Task: estimate the r2SCAN shifted to the HSE06 gap+SOC result for Cs2BaPbF6 in Fm-3m.
Answer: direct absorption onset at α = 10 μm⁻¹ 5.55 eV, absorption coefficient at 589 nm from direct transitions 0.00 per μm and maximum theoretical PV efficiency for a 0.5-micrometer-thick absorber (direct absorption only) 0.0 %

Q: What does r2SCAN shifted to the HSE06 gap give for B6P in R-3m?
A: The long-wavelength refractive index is 2.65, the ion-clamped dielectric constant is 7.02, the 589 nm refractive index is 2.74, the zero-frequency electronic birefringence Δn(0) is 0.036, the optical birefringence at 589 nm is 0.046 and the constringence is 26.
Measurements on it find a refractive index of 2.8 (at 589 nm, in the basal plane, 300 K).

Q: What does r²SCAN give for Fe7Sn8 in P2/m?
A: The single-crystal elastic constant C46 is -9.8 GPa.

Q: What does r²SCAN give for Eu4LuSn3S12 in Pmc21?
A: The magnetic moment is 0.68 μB per atom.

Q: What does r2SCAN+rVV10 give for C14H15NO3S in P21?
A: The m*_DOS (electrons) is 9.2 m_e, the effective density of states at the conduction band edge at 300 K is 7e+20 per cm³, the energy separation to the next conduction band is 0.00 eV, the mh* is 9.3 m_e, the hole density-of-states effective mass is 6.9 m_e and the effective density of states for holes at T = 300 K is 4.6e+20 per cm³.

Task: estimate the r²SCAN result for Ag4In in Fdd2.
Answer: optical absorption per unit volume of a small spherical particle in water between 400 and 700 nm 15 μm²/μm³ and optical absorption per unit volume of a small spherical particle in water between 700 and 1350 nm 2.8 μm²/μm³

Q: What does r2SCAN+U give for NbVO4 in C2/m?
A: The B/G ratio is 2.86, the vl is 7.62 km/s, the S-wave velocity VS is 3.72 km/s, the mean sound velocity vm is 4.18 km/s, the ΘD is 532 K and the κ_min is 1.5 W/(m·K).

Task: estimate the r2SCAN+rVV10 result for C4H18Cl2CuN10O2 in P-1.
Answer: avg. Bader charge (Cu) 1.11 e, avg. Bader charge (C) 1.77 e, avg. Bader charge (O) -1.22 e, avg. Bader charge (N) -1.31 e, avg. Bader charge (H) 0.49 e and avg. Bader charge (Cl) -0.77 e